{"formula": "Sn2Se3", "sg": "R-3m", "case": "sheet, 3 layers", "xc": "mTASK", "electronic density of states near the Fermi level (within about 0.2 eV) [states/eV per atom]": 0.295}
{"formula": "MgBeZnTe3", "sg": "P3m1, No. 156", "xc": "GGA-PBEsol", "V/N [Å3/atom]": 28}